Au2Cu3 (#166), lattice parameters set to Au2Ag3 values by vdW-DF-cx => calculated band gap 0.00 eV
Al2InAs3 (#36), under uniaxial strain of -0.75% in the [001] direction by r2SCAN meta-GGA => energy relative to the unstrained cell 0.574 meV/atom, uniaxial stress, positive in tension -1.001 GPa